Simulation summary

At the PBE0-D3(BJ)//ωB97X-D3(BJ) level, dissociative ionization of gas-phase Si2H5Cl by electron impact to give SiH3SiHCl⁺ + H + 2e⁻ (parent molecule: chlorodisilane) (remark: not checked against measurements) shows a thermochemical threshold energy at 0 K of 11.03 eV.
At the r2SCAN-D4/SMD//B3LYP-D4 level, the aqueous cleavage of the Si-B bond of SiH2(OH)-BH3⁻ (a cluster model of boron-doped silicon) by HF (3 additional explicit water molecules, 1 M etchant, direct pathway without adduct formation) (remark: this method missed its lab check; no saddle was found, so a constrained structure stands in for it) shows a Gibbs energy of the second transition state relative to the separated reactants (Si-F forms and Si-B breaks, 25 °C) of 40.2 kJ/mol.
At the PBEsol on HSE06 geometries level, Mo on Hf's site in monoclinic HfO2 in P21/c (charge -1, spin 3/2, about C1 symmetry, nucleus: Mo with 6 O at 2.02 to 2.24 Å, part of the defect and with the most spin) (remark: not checked against measurements) shows a quadrupole coupling eQVzz/h of ⁹⁵Mo of -0.73 MHz.
According to r2SCAN on HSE06 geometries, the Mg_Si-v_O complex in quartz (silicon(IV) oxide) in P3221 (charge -1, spin 1/2, about C1 symmetry, nucleus: O with 2 Si at 1.62 Å, 1.62 Å from the atom with the most spin) has a quadrupole coupling eQVzz/h of ¹⁷O of -5.39 MHz and a net spin on the atom (in its Voronoi cell) of 0.049 electrons.
According to transition-state theory on HSE06-D3(BJ)//r2SCAN+rVV10, the reaction Si2H6(g) → Si2H5* + H* (dissociative adsorption; Si2H5 goes to the C atom and H to the Si atom) at the two atoms of one dimer (bare Si and bare C) on unpassivated, adsorbate-free Si(001) surface, 2×1 (lateral cell area of 2.36 nm²) (remark: r2SCAN+rVV10 missed its lab check on barriers) has a log10 of the rate of crossing the barrier in s⁻¹ (from the gas at 1 Torr, per free site, 800 °C) of 4.5, a log10 of the rate of crossing the barrier in s⁻¹ (from the gas at 1 Torr, per free site, 1000 °C) of 4.1, a log10 of the rate constant of crossing the barrier in s⁻¹ (from the adsorbed state, 400 °C) of 11.8, a log10 of the rate constant of crossing the barrier in s⁻¹ (from the adsorbed state, 600 °C) of 11.9, a log10 of the rate constant of crossing the barrier in s⁻¹ (from the adsorbed state, 800 °C) of 11.9 and a log10 of the rate constant of crossing the barrier in s⁻¹ (from the adsorbed state, 1000 °C) of 11.9.
At the r2SCAN molecular dynamics level, the recoil ejection of SiF from the surface of Si(111), with one H on each top Si atom, then modified (added HF: 0.9 per nm²) (kick along the outward normal to the group SiF as a whole, which has 3 Si-Si bonds to the surface and whose Si lies 1.63 Å below the highest atom, 1.15 nm² cell at 0 K, one trajectory after a recoil of 9.024 eV) shows a greatest force pulling the SiF back of 4.69 eV/Å, a rise of the SiF at the greatest force of 1.16 Å, an angle of its flight from the normal (as the SiF comes clear) of 1 degrees, a kinetic energy of its lateral motion (as the SiF comes clear) of 0.00 eV, a kinetic energy of its rotation and vibration (as the SiF comes clear) of 0.01 eV and a kinetic energy of the slab (as the SiF comes clear) of 0.84 eV.
At the PBE0-D4//rev-vdW-DF2 level, solid Mg(tmeda)(hfac)2 (molecular crystal, space group C2/c, Z = 2 in the primitive cell) (remark: the same calculation in rev-vdW-DF2 missed its lab check on differences between like compounds) shows a static sublimation energy (no vibrations) of 100.4 kJ/mol, a sublimation enthalpy at 298 K (estimated as the static energy minus 2RT) of 95.4 kJ/mol and a D4 dispersion part of the static sublimation energy of 106.9 kJ/mol.
According to r2SCAN-D4//ωB97X-D3(BJ), the gas-phase dissociative electron attachment e⁻ + AsOI → AsI⁻ + O (remark: not checked against measurements) has a thermochemical threshold energy at 0 K of 3.61 eV.